Calculated properties

MoRu₅ (Cmmm, #65), P = 6 GPa by r2SCAN -> longest distance from Ru to its first shell of neighbours 2.708 Å, change in volume -1.772 %